Computed values

When an isolated pair of neutral Ga and Os atoms (lowest electronic state found, spin-unrestricted) is calculated with scalar-relativistic r²SCAN, the expectation value of S² at a separation of 0.35 Å is 0.75, the expectation value of S² at a separation of 0.4 Å is 0.75, the expectation value of S² at a separation of 0.45 Å is 0.76, the expectation value of S² at a separation of 0.5 Å is 0.75, the expectation value of S² at a separation of 0.6 Å is 0.75 and the expectation value of S² at a separation of 0.7 Å is 0.75.